Computed values

Q: What does r2SCAN+rVV10 give for antipolar orthorhombic (Pbca) HfO2 with Lu on 6.25% of the cation sites and compensating vacancies on 1.56% of the O sites (clamped to the polar phase's (111) plane at -2% biaxial strain, in its own lowest orientation, one quasi-random Hf30Lu2O63 cell)?
A: The mean Bader charge of Lu is 2.19 e, the mean Bader charge of Hf is 2.72 e and the mean Bader charge of O is -1.37 e.